PBEsol against the same mixture gives Al5C3N (P6_3mc) (compare: mixture) an energy above the competing phase assemblage at the GGA-PBEsol level of 50 meV atom⁻¹.

r2SCAN+rVV10 predicts that Ba2BiO3I (P4/nmm) has a volume of 24 A^3/atom.

DFT-r2SCAN predicts that B2 YZn (Pm-3m) has a volumetric mass density of 5.65 g/cm3, a cohesive energy of 3.19 eV/atom and a N(EF) of 0.92 per eV per atom.

r2SCAN+rVV10 gives MoHg2P2S2 (P3m1) a K0 of 41 GPa.

r2SCAN+U predicts that calcium ferrate(IV) (CaFeO3) (P-1) has an E_f of -2.1 eV/atom.

DFT-r2SCAN gives Mn3IrH (Pmm2) an E_f of -0.2 eV/atom.

DFT-r2SCAN predicts that TmMg5Tl3 (Amm2) has a volumetric mass density of 7.05 g/cm3 and a N(EF) of 0.28 per eV per atom.

DFT-PBE predicts that Nb6Rh (Cmmm) has a net magnetic moment μ of 0.0 Bohr magnetons per atom.

an optimally tuned hybrid (PBE-based, with a spin-orbit correction) gives tetragonal BiOI (P4/nmm) a calculated smallest vertical gap minus fundamental gap at the optimally tuned hybrid level of 0.09 eV.

r2SCAN+rVV10 predicts that BaYCuS3 (Cmcm) has an E_f of -2.0 eV/atom.

r2SCAN+U predicts that NiTcO3 (P-31c) has an E_f of -1.5 eV/atom.

r2SCAN+rVV10 predicts that BaPd2Sb2 (I4/mmm) has an E_f of -0.9 eV/atom.

the Bethe-Salpeter equation (on r2SCAN's bands) predicts that KBF2(OH)2 (P2_12_12_1) has a lowest singlet exciton binding energy from the Bethe–Salpeter equation of 1.681 eV, a first bright exciton energy above S1 of 266 meV, a splitting between the lowest singlet and the first non-dark singlet of 84 meV, a total oscillator strength of the lowest bright exciton of 1.01 per nm³, an oscillator strength of the first bright exciton along its strongest polarization direction of 3.0 per nm³ and a singlet–triplet exchange splitting of the lowest exciton of 214.2 meV.

DFT-r2SCAN gives CsTl2CrTe3 (Pm) (remark: the magnetic order is undecided) a largest site-resolved magnetic moment of 3.22 Bohr magnetons, a μ0M of 0.12 T and an energy change from FM to the most stable non-FM ordering of 0.0 meV per magnetic atom.

DFT-r2SCAN predicts that double perovskite NaLa2IrO6 (remark: the magnetic order is undecided) has a largest site-resolved magnetic moment of 0.85 Bohr magnetons, a μ0M of 0.17 T and an energy change from FM to the most stable non-FM ordering of 1 meV per magnetic atom.

DFT-r2SCAN gives Li2NiGe (R-3m) an E_f of -0.4 eV/atom.